c-BP, point defect W_B, charge state -1, free-carrier scattering neglected, defect concentration 1 × 10²⁰ cm⁻³ | r2SCAN + T-matrix and Boltzmann transport (remark: this method missed its lab check on dopants that give free carriers) | lattice thermal conductivity at room temperature with defect scattering from the mass difference only: 123 W/mK | lattice thermal conductivity at room temperature with defect scattering from force-constant changes only: 228 W/mK
MgO in Fm-3m, Ge on Mg's site, charge +2, no free-carrier scattering, 1e20 defects/cm³ | HSE06 (partly with r2SCAN force constants) + T-matrix and Boltzmann transport (remark: the same calculation in r2SCAN missed its lab check on dopants that give free carriers) | lattice thermal conductivity at room temperature with defect scattering from the mass difference only: 46.3 W/mK
α-Al2O3 in R-3c, interstitial As, charge +3, no free-carrier scattering, 1e20 defects/cm³ | PBEsol (partly with r2SCAN force constants) + T-matrix and Boltzmann transport (remark: the same calculation in r2SCAN missed its lab check on dopants that give free carriers; the defect's scattering is probably a little low) | lattice thermal conductivity perpendicular to the c axis at room temperature: 23.8 W/mK | lattice thermal conductivity along the c axis at room temperature: 24.3 W/mK
diamond (C), point defect Te_C, charge state +2, free-carrier scattering neglected, defect concentration 1 × 10²⁰ cm⁻³ | PBEsol (partly with r2SCAN force constants) + T-matrix and Boltzmann transport (remark: the same calculation in r2SCAN missed its lab check on dopants that give free carriers; from a small supercell, whose images affect the defect strongly) | LTC at room temperature with a 20 nm boundary MFP: 63.4 W/mK | LTC at room temperature with a 100 nm boundary MFP: 167 W/mK | LTC at room temperature with a 1000 nm boundary MFP: 297 W/mK
zinc-blende GaAs in F4̄3m, No. 216, point defect Se_As, charge state +1, free-carrier scattering neglected, defect concentration 1 × 10²⁰ cm⁻³ | HSE06 (partly with r2SCAN force constants) + T-matrix and Boltzmann transport (remark: the same calculation in r2SCAN missed its lab check on dopants that give free carriers) | lattice thermal conductivity at room temperature with defect scattering from the mass difference only: 46.1 W/mK
4H-SiC in P6₃mc, No. 186, point defect Zr_Si, 4H phase, k-type Si position, uncharged, defect conc. 1E20/cm3 | PBEsol (partly with r2SCAN force constants) + T-matrix and Boltzmann transport (remark: the same calculation in r2SCAN missed its lab check; from a small supercell, whose images affect the defect strongly) | lattice thermal conductivity perpendicular to the c axis at room temperature: 164 W/mK | lattice thermal conductivity along the c axis at room temperature: 141 W/mK
beta-Si₃N₄, point defect Mg_Si, neutral charge state, spin moment 2 μB, defect density 1×10²⁰ cm⁻³, orientationally averaged | r2SCAN + T-matrix and Boltzmann transport (remark: this method missed its lab check; leaves out scattering by the defect's spin or reorientation; this method makes the pure crystal's conductivity far too high; the force constants are rough; sensitive to a small gap between the defect's levels) | lattice thermal conductivity at room temperature with defect scattering from the mass difference only: 203 W/mK | lattice thermal conductivity at room temperature with defect scattering from force-constant changes only: 74.9 W/mK
zinc-blende InAs, point defect N_As, neutral, defect concentration 1 × 10²⁰ cm⁻³ | r2SCAN + T-matrix and Boltzmann transport (remark: this method missed its lab check; the host's gap nearly or wholly closes in this functional) | lattice thermal conductivity at room temperature with defect scattering from the mass difference only: 21.5 W/mK | lattice thermal conductivity at room temperature with defect scattering from force-constant changes only: 19.2 W/mK
monoclinic Ga₂O₃, point defect Ca_Ga, Ga_oct site, charge state -1, n_def = 1 × 10²⁰ cm⁻³, scattering by free carriers not included, isotropic average | HSE06 (partly with r2SCAN force constants) + T-matrix and Boltzmann transport (remark: the same calculation in r2SCAN missed its lab check on dopants that give free carriers; the defect's scattering is probably a little low) | LTC at room temperature with a 20 nm boundary MFP: 5.23 W/mK | LTC at room temperature with a 100 nm boundary MFP: 8.22 W/mK | LTC at room temperature with a 1000 nm boundary MFP: 12.2 W/mK
zinc-blende GeSi in F-43m, O on Ge's site, ordered model, neutral, O relaxed off the site, like an interstitial beside a vacancy, 1e20 defects/cm³ | PBEsol (partly with r2SCAN force constants) + T-matrix and Boltzmann transport (remark: the same calculation in r2SCAN missed its lab check; from a small supercell, whose images affect the defect strongly; the real, disordered material conducts heat much less well; sensitive to a small gap between the defect's levels) | lattice thermal conductivity at room temperature with defect scattering from the mass difference only: 76.5 W/mK | lattice thermal conductivity at room temperature with defect scattering from force-constant changes only: 30.3 W/mK
wurtzite AlN, point defect Sn_Al, +1 charge state, excluding phonon scattering by free carriers, isotropic average | PBEsol (partly with r2SCAN force constants) + T-matrix and Boltzmann transport (remark: the same calculation in r2SCAN missed its lab check on dopants that give free carriers; the defect's scattering is probably a little low) | lattice heat conductivity for 1 × 10¹⁷ defects per cubic centimetre at room temperature: 311 W/mK | phonon heat conductivity for 1 × 10¹⁸ defects per cubic centimetre at room temperature: 299 W/mK | lattice thermal conductivity at room temperature for a defect concentration of 1 × 10¹⁹ cm⁻³: 241 W/mK | lattice thermal conductivity at room temperature for a defect concentration of 1 × 10²⁰ cm⁻³: 125 W/mK | lattice thermal conductivity at room temperature for a defect concentration of 1 × 10²¹ cm⁻³: 37.9 W/mK
diamond cubic Si in Fd-3m, Li on Si's site, charge -1, 2 unpaired electrons, no free-carrier scattering | HSE06 (partly with r2SCAN force constants) + T-matrix and Boltzmann transport (remark: the same calculation in r2SCAN missed its lab check on dopants that give free carriers; leaves out scattering by the defect's spin or reorientation; rough, as its electronic state depends on the k-points; rough, as an atom is too loosely held to be harmonic) | lattice heat conductivity for 1 × 10¹⁷ defects per cubic centimetre at room temperature: 171 W/mK | phonon heat conductivity for 1 × 10¹⁸ defects per cubic centimetre at room temperature: 156 W/mK | lattice thermal conductivity at room temperature for a defect concentration of 1 × 10¹⁹ cm⁻³: 107 W/mK | lattice thermal conductivity at room temperature for a defect concentration of 1 × 10²⁰ cm⁻³: 40.2 W/mK